First-principles data

[ωB97X-D3(BJ)] metathesis reaction TiH2I2 + BH3 → TiH3I + BH2I in the gas phase: Ti–H internuclear separation for the new bond in the first-listed product = 1.68 Å, Mayer bond order (MBO) of the newly formed Ti–H bond in the first product = 0.97, charge on Ti in the first product from Hirshfeld population analysis = 0.46 e, r(B–I) for the bond formed in the second product = 2.10 Å, Mayer's bond order for the new boron-iodine bond in the second-listed product = 1.36, Hirshfeld partial charge q(B) in the second product = 0.12 e
[ωB97X-D3(BJ)] metathesis reaction TiHI3 + AlH3 → TiH2I2 + AlH2I in the gas phase: Ti–H internuclear separation for the new bond in the first-listed product = 1.67 Å, Mayer bond order (MBO) of the newly formed Ti–H bond in the first product = 0.98, charge on Ti in the first product from Hirshfeld population analysis = 0.34 e, r(Al–I) for the bond formed in the second product = 2.45 Å, Mayer's bond order for the new aluminum-iodine bond in the second-listed product = 1.20, Hirshfeld partial charge q(Al) in the second product = 0.46 e